F migration along the hcp Ru (10-12)[1-210] symmetric tilt GB was studied in RPBE (remark: the same calculation in r2SCAN missed its lab check), where its Arrhenius activation energy for diffusion along [1-210], including any point-defect formation term equals 1.00 eV, its Arrhenius activation energy for diffusion along [10-1-1], including any point-defect formation term equals 3.00 eV, its activation energy in the easiest direction minus the bulk value equals -0.95 eV and its minimum Q_gb plus segregation energy, relative to lattice diffusion equals -1.98 eV.

AlCl3 adsorbed on Al-terminated θ-CuAl2(001) precovered with 2.2 dmap per nm² (1.83 nm² cell, dmap: 1-dimethylamino-2-propoxide) was studied in RPBE//rev-vdW-DF2 (remark: the same calculation in rev-vdW-DF2 missed its lab check on clean surfaces; the surface itself rearranges; the layer rearranges into a higher form than its reference, and a lower one may exist; the clean surface's cell may differ in width), where its change in E_ads with respect to the pristine surface (positive = less strongly bound) equals 0.79 eV.

Mn substituting for Sn (MnSn) in cassiterite (tin dioxide) (charge +1, spin 2, about C2v symmetry, nucleus: Sn with 6 O at 2.06 to 2.09 Å, 3.16 Å from the atom with the most spin, mean of 2 alike) was studied in PBEsol on HSE06 geometries (remark: the isotropic part lacks core polarization), where its isotropic ¹¹⁹Sn hyperfine coupling constant A_iso equals -103 MHz and its anisotropic ¹¹⁹Sn hyperfine coupling constant b (A∥ = a + 2b) equals -2.80 MHz.

Zn0.67Mg0.33O (wurtzite), La content 4.17% of cation sites, compensating cation vacancies 2.08% of cation sites (0 GPa, Zn29Mg16La2O48 quasirandom supercell, single configuration, one polar domain) was studied in LDA (remark: the same calculation in r2SCAN+rVV10 missed its lab check), where its piezoelectric strain coefficient d33 equals 18.5 pm/V, its piezoelectric strain coefficient d31 equals -7.9 pm/V, its piezoelectric strain coefficient d15 equals -11.6 pm/V and its d33,f (clamped film, along c) equals 9.69 pm/V.

a short-circuited Ni(111)/Hf0.5Zr0.5O2(001)/Ni(111) capacitor with a polar Pca2_1 film (8-cation-layer film, cation-ordered, fcc Ni electrodes strained to the film's lattice, monodomain, sharp interfaces, polarization referenced to the cubic fluorite phase) was studied in LDA on r²SCAN+rVV10 geometries (remark: the same calculation in r2SCAN+rVV10 missed its lab check; includes any change in the interface's bonding), where its change in electron Schottky barrier height on polarization reversal (P away from minus toward the electrode) equals -0.67 eV.

A Si atom (in C4H11NSi; bonded to H and N, and to O and Ir of the surface) of reacted SiH3(NEt2) (split into C4H11NSi (on Ir and O), OH (with O from the slab, with no bond to the surface) and H (on Ir)) on Ir(111) slab with a p(2×2) array of O adatoms in threefold fcc positions (¼ monolayer) (adsorbed at a surface density of 0.98 × 10¹⁴ per cm²) was studied in r²SCAN on r²SCAN+rVV10 geometries (remark: other products may be lower), where its ground-state QTAIM charge of Si equals 2.65 e, its Bader charge of Si with the core hole (hole charge included) equals 1.85 e and its increase in the adsorbate's Bader electron population with the core hole (an overestimate of the charge transfer) equals 1.35.

the reaction Zr(CH3)2Cp2* → Zr(CH2)(CH3)Cp2* + H* on Si-terminated ZrSi2(021) (axes c < a < b) was studied in rev-vdW-DF2, where its carbon-hydrogen distance in the activated complex (bond being broken) equals 1.54 Å, its TS imaginary mode frequency with a frozen slab (absolute value) equals 1143 1/cm, its net Bader charge of the adsorbate at the transition state equals -0.57 e and its E_ZPE(TS) − E_ZPE(IS) equals -0.12 eV.

A C atom (in CHO; bonded to H and O, and to N of the surface) of reacted CO (turned into CH2NO (with NH2 from the slab, on Si)) on α-cristobalite-type SiO2(101) with a surface NH2 concentration of 4.9 × 10¹⁸ m⁻² (adsorbed at a surface density of 0.61 × 10¹⁴ per cm²) was studied in r²SCAN+rVV10 (remark: one of several forms of this termination; the surface is metastable, as it has a lower form; other products may be lower), where its bond distance R(C–H) equals 1.10 Å, its bond distance R(C–O) equals 1.34 Å, its C–N bond length to the surface equals 1.26 Å and its z − z(top heavy atom of the adsorbate-free surface) equals 0.9 Å.

the gas-phase dissociation Fe(C6H6)(C4H6)⁺ → Fe(C6H6)⁺ + 1,3-C4H6 (ligand: butadiene) was studied in ωB97M-V//ωB97X-D3(BJ) (remark: not checked against measurements; the double hybrid and the other functionals disagree; a structure keeps a stray imaginary mode), where its dissociation energy at 0 K equals 1.86 eV.

Within LAK on r²SCAN geometries, an O atom (neighbours Ga at 1.84 Å (which has 4 O), Zn at 2.03 Å (4 O), Zn at 2.09 Å (4 O), Zn at 2.17 Å (3 O); 2.99 Å from the defect) at an O vacancy holding one H (charge +1; as H on metal; the missing O was bonded to 1 Ga and 2 Zn; nearest metals Zn at 1.7 Å, Zn at 1.8 Å, Ga at 2.9 Å, Zn at 3.0 Å and Zn at 3.5 Å) in amorphous Ga-Zn mixed oxide with a molar Ga-to-Zn ratio of 1:5 (remark: such values missed their lab check; a learned potential made the glass) is found to have a ¹⁷O NMR quadrupolar coupling parameter C_Q of 4.02 MHz and an EFG asymmetry parameter η of 0.67.

An O atom (bonded to 1 Ga and 2 Zn; 3.88 Å from the defect) at an O vacancy holding one H (charge +1; as H on metal; the missing O was bonded to 1 Ga and 3 Zn; nearest metals Ga at 1.8 Å, Zn at 2.3 Å, Zn at 2.4 Å, Zn at 2.5 Å and Zn at 3.6 Å) in amorphous Ga-Zn mixed oxide with a molar Ga-to-Zn ratio of 1:2 was studied in r²SCAN (remark: such values missed their lab check; a learned potential made the glass), where its ¹⁷O NMR quadrupolar coupling parameter C_Q equals 5.36 MHz and its EFG asymmetry parameter η equals 0.61.

Within r²SCAN, a Zn atom (bonded to 4 O; 3.89 Å from the defect) at an O vacancy holding one H (charge +1; as H on metal; the missing O was bonded to 1 Ga and 3 Zn; nearest metals Zn at 1.7 Å, Zn at 2.0 Å, Ga at 2.1 Å, Zn at 2.9 Å and Ga at 3.4 Å) in amorphous Ga-Zn oxide (Ga:Zn = 1:1) (remark: not checked against measurements; a learned potential made the glass; without the cell's charged background, about 0.2 eV higher per unit of positive charge; with the core hole its sign may differ) is found to have a Zn 1s XPS binding energy shift (initial-state approximation) referenced to the mean of all Zn sites in the defect-free film of 0.14 eV and an initial-state contribution to the Zn 1s binding energy shift, referenced to the same atom with no defect present of -0.05 eV.

Within HSE06-D3(BJ)//r²SCAN+rVV10, the reaction Ga(CH3)3(g) → Ga(CH3)2* + CH3* (dissociative adsorption; Ga(CH3)2 goes to the P atom and CH3 to the Ga atom) at two bonded surface atoms (bare Ga and bare P) on clean GaAs(110) (1.35 nm² cell) (remark: not checked against measurements) is found to have a precursor-state adsorption energy before reaction (negative = bound) of -1.25 eV and an energy change on going from the separated reactants to the product of -1.80 eV.

polar orthorhombic (Pca21) HfO2 with Gd on 6.25% of the cation sites and F on 3.12% of the anion sites (stress-free, one quasi-random Hf30Gd2O62F2 cell, uniform polarization reversal with the polar and spacer layers swapping roles) was studied in r²SCAN+rVV10 (remark: this method missed its lab check; another path to the same state is lower; real films switch at far lower fields), where its forward intrinsic coercive field (maximum-slope estimate from the switching path) equals 15.8 MV/cm and its E_c (intrinsic, max. path slope, backward) equals 11.7 MV/cm.

Within r²SCAN, an O atom (bonded to 2 In, 1 Ga and 1 Zn at 1.94 to 2.17 Å) in amorphous In-Ga-Zn-O (In:Ga:Zn = 1:4:1) (quenched structure 4, no defects) (remark: such values missed their lab check; a learned potential made the glass) is found to have a ¹⁷O NMR quadrupolar coupling parameter C_Q of -2.98 MHz and an EFG asymmetry parameter η of 0.55.

Within r²SCAN+rVV10, Mo/Al(111) (single adatom, 3% biaxial compression) (remark: not checked against measurements; the adatom is metastable, as it's lower once it enters or rearranges the surface; functionals disagree on its spin) is found to have a hopping barrier along the easiest diffusion direction of 0.259 eV and an exchange diffusion barrier with a surface atom of 0.793 eV.

Within GGA-PBEsol, the band of the symmetric N-C stretch of CH3 bonded to N (one mode per cell) at the reacting site after the step SiMe3(NMe2) → SiMe3* + NMe2* on W(110) with no preadsorbed species (cell covering 1.1 square nanometres) (remark: not checked against measurements; the product may have lower forms) is found to have an infrared intensity per cell for polarization perpendicular to the surface of 4.5 km/mol.

An In atom (bonded to 6 O at 2.14 to 2.23 Å) in amorphous In-Ga mixed oxide with a molar In-to-Ga ratio of 1:2 (quenched structure 5, no defects) was studied in HSE06 on r²SCAN geometries (remark: such values missed their lab check, which had only other elements; a learned potential made the glass), where its ¹¹⁵In quadrupolar coupling constant C_Q equals -152 MHz.

The reaction Ga(OH)* + Cl* + H2O(g) → Ga(OH)2* + HCl(g) at a top Ga atom (originally bonded to 3 N and 2 Cl) on GaN(0001), with three Cl for every four top Ga atoms (1.05 nm² cell) was studied in r²SCAN+rVV10 (remark: not checked against measurements; the polar slab has an unscreened field), where its ligand-uptake reaction energy equals 0.24 eV.

Within r²SCAN on HSE06 geometries, Rh at an interstitial site (Rh_{i}) in monoclinic hafnium oxide (space group P21/c, No. 14) (charge +2, spin 1/2, about Ci symmetry, nucleus: Hf with 7 O at 2.04 to 2.25 Å and 1 Rh at 2.57 Å, 2.57 Å from the atom with the most spin, mean of 2 alike) is found to have an integrated spin magnetization in the atom's Voronoi volume of -0.003 electrons.

Within r²SCAN, O interstitial in low-density amorphous InGaZnO4 (4.75 g/cm³) (site hosting a peroxide anion at net defect charge 0, cation–O distances 1.92 Å (Zn) and 2.20 Å (In) for one atom, 2.14 and 2.31 Å (both In) for the other) (remark: a learned potential made the glass; not checked against measurements, and a related check on crystals missed; one site in one model; includes a lasting rearrangement of the glass) is found to have a (0/2-) transition level above the valence band of 0.81 eV.

Within ωB97X-D3(BJ), the transition state for gas-phase oxidative addition of Si2H6 to IrH(CO)3 to give IrH(SiH3)2(CO)3 (on the singlet potential energy surface) is found to have a length of the breaking Si–Si bond of 2.40 Å, a Mayer BO (Si-Si, breaking) of 0.91 and a distance between the Ir and Si atoms of the bond being made of 2.92 Å.

SF6 adsorbate on a bare hexagonal La2O3(0001) slab (associative (non-dissociative) adsorption at 0.83 nm⁻²) was studied in r²SCAN+rVV10 (remark: not checked against measurements; at best metastable, as a reacted form is lower in r2SCAN+rVV10), where its E_ads (negative for stable adsorption) equals -0.31 eV.

Within ωB97M-V/C-PCM//B3LYP-D4, the aqueous oxidation of the Si-C bond of Si(OSiH3)(OH)2-CH3 (a cluster model of a low-k organosilicate) by H2O2 (3 further explicit waters, etchant at 1 mol/L, multistep oxidation) (remark: this method missed its lab check; in ωB97M-V/SMD it lies below a neighboring minimum, so is no barrier from that side) is found to have a Gibbs free energy of the first transition state (Si-O bond formation and 2 H transfers) relative to the separated reactants at 25 °C of 104.1 kJ mol⁻¹.

Sn-for-Co substitution at the coincidence-site-lattice interface of CoSi2(111) (Si-terminated) and β-Si3N4(0001) (most favorable segregation site, 1 solute per 0.49 nm², supercell with 4:1 surface cells, rotation angle 0°, in-plane strains in Si3N4 of -1.2% and -1.2%) was studied in r²SCAN (remark: an idealized interface, with no sites tried inside the Si3N4), where its shortest Sn-Si distance from the solute equals 2.55 Å, its shortest Sn-N distance from the solute equals 3.28 Å, its shortest Sn-Co distance from the solute equals 3.42 Å, its net Bader charge of the Sn solute equals 0.03 e and its Voronoi volume V_V of solute Sn equals 17.1 Å³.

adsorbed HCHO on ε-TaN(10-11) (N termination) was studied in r²SCAN+rVV10//rev-vdW-DF2 (remark: the same calculation in rev-vdW-DF2 missed its lab check), where its adsorption energy (negative values indicate binding) equals -3.55 eV and its E_form (ref. CH4(g), H2O(g), H2(g)) equals -0.94 eV.

Within HSE, interstitial W in Ge4Se3S (space group P-1) (an ordered alloy) is found to have a d_NN(W–S) at q = +4 of 2.41 Å, a d_NN(W–S) at q = +3 of 2.41 Å, a d_NN(W–S) at q = +2 of 2.38 Å, a d_NN(W–S) at q = +1 of 2.40 Å, a d_NN(W–Ge) at q = 0 of 2.43 Å and a d_NN(W–Ge) at q = -2 of 2.47 Å.

Within ωB97M-V/SMD//B3LYP-D4 with no outer waters, the uncharged aqueous species [Cu(C2H3O3)(H2O)] (distorted T-shaped, singlet, ligand bound by 1 alcohol OH and 1 carboxyl O, protonated at coordinated alcohol O; ligand, in any protonation state: glycolate) is found to have a q_IAO(Cu) of 0.74 e, an intrinsic atomic orbital charge on the glycolate ligand of -0.84 e, a net charge of the inner-sphere water molecule in the intrinsic atomic orbital basis of 0.10 e and a most positive H atomic charge (IAO) of 0.444 e.

Within r²SCAN ΔSCF on r²SCAN+rVV10 geometries, a C atom (bonded to 2 H, C and Zn) of intact adsorbed ZnEt2 on bare a-Al2O3 (adsorbed at a surface density of 0.90 × 10¹⁴ per cm²) (remark: not checked against measurements; one small patch, and a learned potential made the glass; at best metastable, as a reacted form is lower; a bond of the surface opens) is found to have a C 1s core-level shift vs. C bonded to 2 H, C and Zn in gas-phase ZnEt2 of -0.51 eV, an initial-state C 1s CLS relative to C bonded to 2 H, C and Zn in gas-phase DEZn of 0.43 eV and a final-state (screening) part of the C 1s shift (relative to C bonded to 2 H, C and Zn in gaseous ZnEt2) of -0.94 eV.

An In atom (bonded to 6 O; 3.79 Å from the defect) at an O vacancy with one H 2.1 Å away (charge -1; as H on metal; the missing O was bonded to 2 In and 1 Ga; the metals nearest to the vacant site are Ga at 1.6 Å, In at 2.0 Å, In at 2.2 Å, In at 3.7 Å and Ga at 3.7 Å) in amorphous In-Ga oxide (In:Ga = 1:1) was studied in r²SCAN (remark: not checked against measurements; a learned potential made the glass; it may ionize in a larger cell; metals trap two of the electrons, and in HSE06 such forms are almost never as stable as charge +1; without the cell's charged background, about 0.2 eV higher per unit of positive charge; with the core hole its sign may differ), where its In 1s XPS binding energy shift (initial-state approximation) referenced to the mean of all In sites in the defect-free film equals 0.03 eV and its initial-state contribution to the In 1s binding energy shift, referenced to the same atom with no defect present equals -0.10 eV.

Within PBEsol (partly with r²SCAN force constants) + T-matrix and Boltzmann transport, Cl on P's site in zinc-blende GaP (space group F-43m) (neutral, Cl relaxed off the site, 1e20 defects/cm³) (remark: the same calculation in r2SCAN missed its lab check; rough, as an atom is too loosely held to be harmonic) is found to have an average phonon-defect scattering rate at 0.5 THz of 0.19 ns⁻¹, an average phonon-defect scattering rate at 1 THz of 5.1 ns⁻¹, an average phonon-defect scattering rate at 1.5 THz of 120 ns⁻¹, an average phonon-defect scattering rate at 2 THz of 180 ns⁻¹ and an average phonon-defect scattering rate at 3 THz of 79 ns⁻¹.

Within r²SCAN, the recoil ejection of SiF2 from the surface of initially bare β-Si3N4(10-10), then modified (added HF: 6.8 per nm²) (kick along the outward normal to the group SiF2 as a whole, which has 2 Si-N bonds to the surface and whose Si lies 2.26 Å below the highest atom, 1.32 nm² cell at 0 K) is found to have a ⟨d(Si-N)⟩ to the surface before the kick of 1.73 Å, a group-internal mean Si–F bond length, pre-kick of 1.60 Å, a net charge of the group from Bader analysis before the impulse of 1.47 e, a pre-kick Bader charge of the kicked Si of 3.16 e and an average net atomic charge (Bader) per N atom bonded to it before the recoil is applied of -2.29 e.